Q: What does r²SCAN ΔSCF on r²SCAN+rVV10 geometries give for an F atom (bonded to Hf of the surface) of reacted hexafluorobutadiene (split into C4F5 (on Hf and O) and F (on Hf)) on fluorinated m-HfO2(001) with 7.6 bridging F/nm² (adsorption density 0.95 nm⁻²) (remark: not checked against measurements; one of several forms of this termination; the surface is metastable, as it has a lower form; other products may be lower)?
A: The F 1s core-electron binding-energy shift relative to molecular C4F6 in the gas phase, F bound to C at 1.35 Å is -3.94 eV, the initial-state part of the F 1s shift (relative to F bonded to C in gaseous C4F6, F-C 1.35 Å) is -2.18 eV and the final-state (screening) part of the F 1s shift (relative to F bonded to C in gaseous C4F6, F-C 1.35 Å) is -1.76 eV.